Computed values

Q: What does PET-MAD-S 1.6 (machine-learned potential) give for Ta4Mo3Ir intermetallic (Pmmm)?
A: The cell volume per atom is 16.5 A^3/atom.

Q: What does G0W0+BSE give for LaScAl2O6 (lanthanum scandium aluminum oxide) (P-3m1) (+1.5% uniaxial strain along [11-20], other dimensions held) (remark: doubtful)?
A: The binding energy E_b of the lowest-energy direct exciton is 0.629 eV and the E_X (lowest bright state) is 5.019 eV.

Task: estimate the HSE06 result for La2Sc6SbAs7 (Imm2) (on the lattice of Y2Sc6SbAs7).
Answer: computed bandgap 0.00 eV

Task: estimate the r²SCAN result for Mn5Fe intermetallic (Cm) (+1.6% biaxial strain in the (100) plane, other dimensions held).
Answer: average DOS within approximately ±0.2 eV of the Fermi level 1.222 states/eV per atom, elastic strain energy 11.60 meV per atom and average in-plane normal stress (+ tensile, − compressive) 10.65 GPa

Task: estimate the MACE-MPA-0 (machine-learned potential) result for Mo4NiGaS8 (F-43m).
Answer: cell volume per atom 17.3 A^3/atom

Task: estimate the GLLB-SC result for YAl3B2N6 (P3m1) (at 10 GPa).
Answer: hole effective mass m_h* harmonically averaged over directions 0.921 m₀

Q: What does PBEsol give for Magnéli phase V8O15 (remark: doubtful: the smearing may have much effect on the result)?
A: The magnetic moment per atom is 0.43 Bohr magnetons per atom.

Q: What does PBEsol give for SrNb2S6 (strontium niobium sulfide) (P-31m)?
A: The cell volume per atom is 23.8 A^3/atom.